Simulation summary

At the RPBE ΔSCF on r2SCAN+rVV10 geometries level, a surface W atom (bonded to 10 W, and to Si of the adsorbate; level with the adsorbate-free surface's top heavy atom) beside intact adsorbed SiF4 on uncovered (110) face of tungsten (θ = 0.88 nm⁻²) (remark: its lab check passed, but had no case like this; partly dissociated, with a bond stretched by over 18%; at best metastable, as a reacted form is lower) shows a W 4f7/2 core-level binding energy (CLBE, Fermi-level reference, aligned to one measured peak) of 30.92 eV and a W 4f7/2 BE shift from the substrate signal of -0.48 eV.